{"compound": "Er3Pt4", "space_group": "R-3", "method": "r²SCAN", "formation energy per atom [eV per atom]": -1.4}
{"compound": "Mn7V5O16", "space_group": "P21/c", "method": "r2SCAN+U", "formation energy per atom [eV per atom]": -2.3}
{"compound": "HgUI6", "space_group": "P-1", "method": "r2SCAN+rVV10", "formation energy per atom [eV per atom]": -0.8}
{"compound": "potassium hexachloroplatinate(IV)", "space_group": "I4/m", "method": "r2SCAN+rVV10", "formation energy per atom [eV per atom]": -1.5, "experimental value": "K2PtCl6 (Fm-3m): formation enthalpy = -299.6 kcal/mol"}
{"compound": "Cs2LiVS4", "space_group": "Fddd", "method": "r2SCAN+rVV10", "formation energy per atom [eV per atom]": -1.4}
{"compound": "FePtSb4", "space_group": "P2/m", "method": "r²SCAN", "formation energy per atom [eV per atom]": -0.2}
{"compound": "Ce2AsON", "space_group": "P3m1", "method": "r²SCAN", "formation energy per atom [eV per atom]": -2.3}
{"compound": "EuGe2VO7", "space_group": "C2", "method": "r2SCAN+U", "formation energy per atom [eV per atom]": -2.4}